Computed values

Task: estimate the r2SCAN result for Ru incorporated on the Ga sublattice in zinc-blende GaAs [No. 216] (net spin 0 μB at charge +1 and 1 μB at charge 0) (remark: from an extrapolated curve; such barriers missed their lab check, and real ones can be far lower).
Answer: classical capture barrier from the configuration-coordinate curves (electron capture at charge +1) 0.18 eV

Task: estimate the PBEsol (partly with r2SCAN force constants) + T-matrix and Boltzmann transport result for interstitial C in diamond cubic Si [Fd-3m] (charge +1, 1 unpaired electron, no free-carrier scattering) (remark: the same calculation in r2SCAN missed its lab check on dopants that give free carriers; leaves out scattering by the defect's spin or reorientation; from a small supercell, whose images affect the defect strongly).
Answer: lattice thermal conductivity at 300 K (1e17 defects/cm³) 131 W/(m K), lattice thermal conductivity at 300 K (1e18 defects/cm³) 127 W/(m K), lattice thermal conductivity at 300 K (1e19 defects/cm³) 105 W/(m K) and lattice thermal conductivity at 300 K (1e20 defects/cm³) 59.2 W/(m K)

Task: estimate the RPBE//r2SCAN+rVV10 result for the etch step (*N)2(*NH)Sn(NH2) + HF(g) + H2O(g) → (*N)2(*NH)SnF + H2O(g) + NH3(g) (HF replacing NH2, with H2O as the proton's relay; Sn in place of the reacting Si atom) on (0001) surface of β-Si3N4 terminated by NH2 (6.0 nm⁻²) and NH (6.0 nm⁻²) (1.50 nm² cell) (remark: r2SCAN+rVV10 missed its lab check on barriers).
Answer: activation barrier (from an intermediate) 0.33 eV, transition-state energy (relative to the separated reactants) -0.37 eV, reverse barrier (from an intermediate) 0.48 eV and overall barrier (largest rise from any state to a later one, desorption included) 0.45 eV

Task: estimate the harmonic transition-state theory on r2SCAN+rVV10//rev-vdW-DF2 result for C2H2_ad → 2 CH_ad on Si/Ti-terminated Ti5Si3(0001) (remark: the same calculation in rev-vdW-DF2 missed its lab check on barriers; run without spin, with rev-vdW-DF2's change with spin added; the program warned about an electronic state; the saddle has no imaginary mode on a rigid slab; the barrier may be too low, as DFT didn't follow the whole path).
Answer: log10 of the forward rate constant in s⁻¹ (200 °C) -5.7, log10 of the forward rate constant in s⁻¹ (300 °C) -2.3, log10 of the forward rate constant in s⁻¹ (400 °C) 0.1 and log10 of the backward rate constant in s⁻¹ (300 °C, per site at unit coverages) -0.6

Task: estimate the HSE06 result for O interstitial in amorphous In-Ga-Zn-O (In:Ga:Zn = 3:1:2) (at a site where it rests at charge 0 as a peroxide ion, with O bonded to Ga at 1.86 Å, In at 2.27 Å, and O bonded to Zn at 2.02 Å, In at 2.32 Å) (remark: a learned potential made the glass; not checked against measurements, and a related check on crystals missed; the RPA puts such levels lower in energy; one site in one model).
Answer: transition level below conduction band (0/-2) 0.49 eV

Task: estimate the transition-state theory on rev-vdW-DF2//r2SCAN+rVV10 result for the reaction O-H* + TaCl5 → O-TaCl4* + HCl at a full inhibitor layer of (dimethylamino)trimethylsilane (bound by SiMe3(NMe2) + H* → SiC3H9* + C2H7N; 2.8 per nm²) on amorphous SiO2 with 4.1×10¹⁴ OH/cm² (1.45 nm² cell, gas at 10 Pa) (remark: not checked against measurements; one patch of a glass that a learned potential made; the slab has a lower form; with estimated vibrations).
Answer: log10 of the rate constant of the reaction from the adsorbed state in s⁻¹ (400 °C) -2.2

Q: What does r2SCAN ΔSCF on r2SCAN+rVV10 geometries give for a Cl atom (in Cl3Si; bonded to Si; one of 2 alike) of reacted SiCl4 (split into Cl3Si (on Ir) and Cl (on Ir)) on clean Ir(111) surface (coverage 0.98 per nm²) (remark: its lab check passed, but had no case like this; other products may be lower)?
A: The core-level Cl 2p3/2 binding energy (from the Fermi level, calibrated to one measured line) is 198.88 eV.

Task: estimate the r2SCAN+rVV10 result for wurtzite GaN with 41.7% La on the cation sublattice (stress-free, one quasi-random Ga28La20N48 cell).
Answer: mean Born effective charge of Ga (perpendicular to c) 2.74 e, mean Born effective charge of Ga (along c) 2.82 e, mean Born effective charge of La (perpendicular to c) 3.89 e, mean Born effective charge of La (along c) 3.97 e, mean Born effective charge of N (perpendicular to c) -3.22 e and mean Born effective charge of N (along c) -3.30 e

Q: What does r2SCAN+rVV10 with PBEsol's Born charges and ε∞ give for rocksalt MgO with 2 Mg replaced by Be in a supercell of 16 formula units (one quasi-random cell, stress-free, space group Cm, pseudocubic axes a ≤ b ≤ c, single domain at 0 K and fixed strain) (remark: this method missed its lab check; r2SCAN+rVV10 misses the rise in permittivity seen in real (Be,Mg)O films)?
A: The lowest principal static permittivity is 9.13, the middle principal static permittivity is 9.74 and the highest principal static permittivity is 10.2.

Task: estimate the r2SCAN result for Hg on Ga's site in wurtzite GaN [P63mc] (in its lowest form at each charge) (remark: not checked against measurements).
Answer: lowest principal value of the elastic dipole (positive if it expands the crystal) (charge +1, Fermi level at the valence band top) 10.5 eV, middle principal value of the elastic dipole (positive if it expands the crystal) (charge +1, Fermi level at the valence band top) 10.5 eV and highest principal value of the elastic dipole (positive if it expands the crystal) (charge +1, Fermi level at the valence band top) 14.9 eV

Task: estimate the transition-state theory on optB88-vdW//r2SCAN+rVV10 result for the reaction O-H* + Hf(NMe2)4 → O-Hf(NMe2)3* + HNMe2 (Hf(NMe2)4 = tetrakis(dimethylamido)hafnium) at a full inhibitor layer of trimethoxy(propyl)silane (bound by Si(nPr)(OMe)3 + H* → SiC5H13O2* + CH4O; 2.0 per nm²) on native oxide of tungsten, modeled as amorphous WO3 with 4.1 OH per nm² (1.46 nm² cell, gas at 10 Pa) (remark: not checked against measurements; from a constrained structure, not a true saddle; one patch of a glass that a learned potential made; with estimated vibrations).
Answer: log10 of the reaction probability per collision (250 °C) -13.4

Task: estimate the ωB97M(2)//PBE0-D3(BJ) result for the gas-phase reaction TaCl4(NHEt) → TaHCl4 + HN=CHMe (remark: not checked against measurements).
Answer: reaction enthalpy at 298 K 208.5 kJ/mol

Task: estimate the r2SCAN result for an Ca atom inserted into amorphous Si4O5N2 (charge +2, mean over cells' lowest sites) (remark: this method missed its lab check; a learned potential made the glass).
Answer: distance from Ca to its nearest atom 2.31 Å

Task: estimate the r2SCAN+rVV10 result for monoclinic P21/c ZrO2 with 6.25% cation-site Mg doping and 3.12% of O sites vacant for charge compensation (clamped to the polar phase's (111) plane at +2% biaxial strain, in its own lowest orientation, one quasi-random Zr30Mg2O62 cell).
Answer: mean Born effective charge of Mg 2.28 e, mean Born effective charge of Zr 5.26 e and mean Born effective charge of O -2.62 e

Q: What does r2SCAN+rVV10 give for (cyclopentadienyl)tris(dimethylamido)hafnium adsorbed on a full inhibitor layer of trichloro(propyl)silane (bound by Si(nPr)Cl3 → SiC3H7Cl* + 2 Cl*; 1.3 per nm²) on clean Ru(0001) surface (1.57 nm² cell)?
A: The shortest distance from the molecule's C to the surface's Ru is 2.16 Å, the height of the precursor's Hf above the undisturbed layer's top heavy atom is -1.3 Å and the net Bader charge of the adsorbed molecule is -0.02 e.

Q: What does ωB97M(2)//PBE0-D3(BJ) give for the gas-phase reaction Si(NEtMe)(OMe)3 → Si(OMe)3 + NEtMe (remark: not checked against measurements)?
A: The bond dissociation enthalpy at 298 K is 432.2 kJ/mol.

Task: estimate the harmonic transition-state theory on rev-vdW-DF2 result for the reaction CHCHCH* → C2H2* + CH* on Al/Ir-terminated IrAl(110) (remark: this method missed its lab check on barriers; a much lower path may exist).
Answer: log10 of the forward rate constant in s⁻¹ (200 °C) -0.8, log10 of the forward rate constant in s⁻¹ (300 °C) 1.5, log10 of the forward rate constant in s⁻¹ (400 °C) 3.2 and log10 of the backward rate constant in s⁻¹ (300 °C, per site at unit coverages) 2.6

Task: estimate the HSE06 result for oxygen vacancy with 2 incorporated hydrogen atoms near the interface of monoclinic HfO2(001) on amorphous SiO2 (0.5 Å into the monoclinic HfO2 from interface 2) (remark: one site in one model; a nearby site is lower; a lower state of another sort isn't counted; includes a wider rearrangement of the stack; this method missed its lab check).
Answer: transition level above valence band of monoclinic HfO2 (+2/0) 2.96 eV

Q: What does scalar-relativistic Hartree-Fock give for an isolated pair of neutral C and Sr atoms (lowest electronic state found, head-on collision, by centre-of-mass energy) (remark: not checked against measurements)?
A: The distance of closest approach (at 1 eV) is 1.835 Å, the distance of closest approach (at 3 eV) is 1.699 Å, the distance of closest approach (at 10 eV) is 1.358 Å, the distance of closest approach (at 30 eV) is 1.084 Å, the distance of closest approach (at 100 eV) is 0.832 Å and the distance of closest approach (at 300 eV) is 0.604 Å.

Task: estimate the a collision-limit estimate on ωB97M-V//PBE0-D3(BJ) result for the gas-phase reaction ZrH(OMe)3 → Zr(OMe)3 + H (remark: not checked against measurements).
Answer: log10 of an upper bound on the high-pressure rate constant in s⁻¹ (200 °C) -17.5, log10 of an upper bound on the high-pressure rate constant in s⁻¹ (300 °C) -11.4 and log10 of an upper bound on the high-pressure rate constant in s⁻¹ (400 °C) -7.1

Task: estimate the PBE0-D3(BJ)/SMD//B3LYP-D4 with no outer waters result for the aqueous equilibrium [La(H2O)9]³⁺ + NO3⁻ ⇌ [La(NO3)(H2O)7]²⁺ + 2 H2O (ligand, in any protonation state: nitrate) (remark: the same calculation in ωB97M-V/SMD missed its lab check; the method's mean absolute error on like measurements is 8.8 log units).
Answer: log10 of the binding constant at 25 °C 1.3

Task: estimate the rev-vdW-DF2 result for adsorbed layer of P atoms on Al-terminated RuAl(100) (1.07 nm² cell) (remark: not checked against measurements; at best metastable in rev-vdW-DF2).
Answer: mean formation energy per adsorbate (14.9 per nm², against PH3(g) and H2(g)) -0.42 eV

Task: estimate the B2GP-PLYP-D3(BJ)//ωB97X-D3(BJ) result for dissociative ionization of gaseous WF(OH) into W(OH) + F⁺ + 2 e⁻ by electron impact (remark: not checked against measurements; a ground state's spin is unsure).
Answer: thermochemical threshold energy at 0 K 23.79 eV

Task: estimate the LDA result for an antiparallel bilayer of MoSe2 in AbA BaB stacking (sites lettered from the bottom, anions in capitals) (remark: not checked against measurements).
Answer: calculated band gap 1.09 eV

Task: estimate the HSE06 (partly with r2SCAN force constants) + T-matrix and Boltzmann transport result for a F interstitial in cubic BAs (charge -1, no free-carrier scattering, 1e20 defects/cm³) (remark: the same calculation in r2SCAN missed its lab check on dopants that give free carriers).
Answer: lattice thermal conductivity at 300 K (free paths limited by boundaries to 20 nm) 22.4 W/(m K), lattice thermal conductivity at 300 K (free paths limited by boundaries to 100 nm) 75.1 W/(m K) and lattice thermal conductivity at 300 K (free paths limited by boundaries to 1000 nm) 194 W/(m K)

Task: estimate the LDA result for rutile TiO2 with 2 Al_Ti and 1 V_O per 24-f.u. cell (lowest arrangement found, stress-free, space group Amm2, the ideal rutile cell's axes a ≤ b) (remark: not checked against measurements; functionals disagree on whether it's polar; the cell is polar, so this may be a frozen ferroelectric's response; undoped rutile TiO2 comes out much too soft; includes local shifts around the defects).
Answer: ionic polarization from formal charges 2.8 μC/cm²

Task: estimate the transition-state theory on ωB97M-V//r2SCAN+rVV10 result for the reaction O-[C4H12NSi]* + MoCp2H2 → O-MoH(C5H5)2* + [C4H12NSi]H (MoCp2H2 = bis(cyclopentadienyl)dihydridomolybdenum) at a full inhibitor layer of bis(dimethylamino)dimethylsilane (bound by SiMe2(NMe2)2 + H* → SiC4H12N* + C2H7N; 1.8 per nm²), less one molecule per cell, on amorphous Al2O3 with 7.2×10¹⁴ OH/cm² (1.11 nm² cell, gas at 10 Pa) (remark: not checked against measurements; from a constrained structure, not a true saddle; one patch of a glass that a learned potential made; the slab has a lower form; with estimated vibrations).
Answer: log10 of the net rate per site in s⁻¹, ignoring competing reactions (150 °C) -28.7, log10 of the net rate per site in s⁻¹, ignoring competing reactions (250 °C) -23.0 and log10 of the net rate per site in s⁻¹, ignoring competing reactions (350 °C) -19.5

Task: estimate the ωB97X-D3(BJ) result for the gas-phase reaction MoOF4 + Si(NH2)(OSiH3)3 → MoO(NHSi(OSiH3)3)F3 + HF (second reactant: a molecular model of an amino group on oxide; surface modeled: silicon oxynitride).
Answer: Mo-F distance (reacting bond in the first reactant) 1.84 Å, Mo-F Mayer bond order (reacting bond in the first reactant) 0.90, Hirshfeld charge on the Mo in the first reactant 1.13 e, H-N distance (reacting bond in the second reactant) 1.01 Å and H-N Mayer bond order (reacting bond in the second reactant) 0.93

Q: What does CCSD(T)//ωB97X-D3(BJ) give for the capture of a free electron by vapor-phase SiH2(C2H4) with dissociation to SiH2⁻ + C2H4 (remark: not checked against measurements)?
A: The thermochemical threshold energy at 0 K is 0.79 eV.

Q: What does rev-vdW-DF2 give for an adatom of Pd on free-standing pentagonal monolayer PdS2?
A: The most stable charge with Fermi level in mid gap is 0.00 e.

Q: What does ωB97X-D3(BJ) give for gaseous TaCl5(NH3)⁻ (doublet, anion of: amminepentachlorotantalum)?
A: The zero-point energy is 1.219 eV.

Q: What does LDA on PBEsol geometries give for randomly placed Al atoms on Sc sites in Al3Sc [Pm-3m] (5.8 per 100 lattice sites, or 23% of the Sc sites)?
A: The density of states at the Fermi level is 0.40 states/(eV atom).